Calculated properties

1. monoclinic HfO2 (space group P21/c), Zr on Hf's site next to interstitial N, charge +2, spin 1/2, about C1 symmetry, nucleus: Hf with 7 O at 2.02 to 2.24 Å and 1 N at 2.59 Å, 2.59 Å from the atom with the most spin: DFT-HSE06 (remark: the isotropic part lacks core polarization) principal component of A(¹⁷⁷Hf) with the smallest absolute value 10.1 MHz, principal component of A(¹⁷⁷Hf) with the second-largest magnitude 10.8 MHz, ¹⁷⁷Hf HFC principal value A_ii (greatest in magnitude) 13.0 MHz
2. HfSiO4 (space group I41/amd), P on Si's site next to Si on Hf's site, charge 0, spin 1/2, about C1 symmetry, nucleus: Hf with 8 O at 2.11 to 2.26 Å, 6.21 Å from the atom with the most spin: DFT-HSE06 (remark: the isotropic part lacks core polarization) principal component of A(¹⁷⁷Hf) with the smallest absolute value 2.17 MHz, principal component of A(¹⁷⁷Hf) with the second-largest magnitude 2.19 MHz, ¹⁷⁷Hf HFC principal value A_ii (greatest in magnitude) 2.54 MHz
3. ordered Hf₀.₅Zr₀.₅O₂ (space group Pc), complex of Sc incorporated on the Hf sublattice and Ta incorporated on the Hf sublattice, polar orthorhombic phase, Hf and Zr in alternate (001) planes, charge -1, spin 1/2, about C1 symmetry, nucleus: Hf with 7 O at 2.04 to 2.27 Å, 3.79 Å from the atom with the most spin: DFT-HSE06 (remark: hardly checked against measurements for such a metal; the isotropic part lacks core polarization) principal component of A(¹⁷⁷Hf) with the smallest absolute value 1.76 MHz, principal component of A(¹⁷⁷Hf) with the second-largest magnitude 1.95 MHz, ¹⁷⁷Hf HFC principal value A_ii (greatest in magnitude) 2.88 MHz